Computed values

formula, space group, system, theory, remark, electron effective mass [electron masses]
Ge2SiN4, Cc, "-1.5% biaxial strain in the (001) plane, other dimensions held", DFT (PBEsol), -, 0.32
TiHfPb2O6, P4/mmm, under 9 GPa pressure, mBJ, doubtful, 0.93
Cd5S3Se2, I-4m2, -, r2SCAN meta-GGA, -, 0.12
ordered GaP0.2As0.8, R3m, +1.5% biaxial (0001) strain at constant perpendicular cell length, r2SCAN meta-GGA, -, 0.06
Ga4Cl7, R-3m, -, r2SCAN meta-GGA, -, 0.77
thorium(IV) oxide, Fm-3m, -2% (001) biaxial strain, r2SCAN meta-GGA, doubtful, 1.45
Rh2O3(II)-type aluminum(III) oxide, -, -, r2SCAN meta-GGA, -, 0.38
TiGeO4, Pmmm, "+2% strain along [100], no Poisson relaxation", PW91, -, 0.40
Sn2PbSrO6, Pmm2, -, r2SCAN meta-GGA, -, 0.25
InAl2ScO6, R3, -, DFT (PBE), -, 0.42
rock-salt LiCl, Fm-3m, "+4.5% biaxial strain in the (110) plane, other dimensions held", PBE+D4, -, 0.46
Hf2SrCaO6, Amm2, -, DFT (PBEsol), -, 0.71
Mg2GeO4, P-3m1, +0.8% uniaxial strain along [11-20], r2SCAN+D3(BJ), -, 0.40
AlY2N3, Immm, -, mBJ, -, 0.38
gallium monosulfide, -, nanosheet, DFT (PBE), -, 0.22
La4Se3S2O2, Amm2, -, DFT (PBE), -, 0.42
TiPbSr2O6, P4mm, -, DFT (PBEsol), -, 0.31
PtZrS4, P-3m1, -, DFT-LDA, doubtful: the gap is so narrow that the bands may be inverted, 0.52
GaInSc2O6, Cm, uniaxially strained by -0.75% along [010], r2SCAN meta-GGA, -, 0.47
Ga4Al2P3Sb3, P-4m2, +2.4% uniaxial strain along [110], DFT (PBE), doubtful: the gap is so narrow that the bands may be inverted, 0.05
Zn2SeTe, P3m1, -, DFT (PBE), -, 0.10
CdZn4Se5, I-4m2, +2.25% shear strain between [110] and [001], DFT (PBEsol), -, 0.08
yttrium trichloride, -, nanosheet, LDA (VWN), -, 2.39
GeSi3O8, C2/m, +0.5% biaxial strain in the (001) plane, DFT (PBE), -, 0.42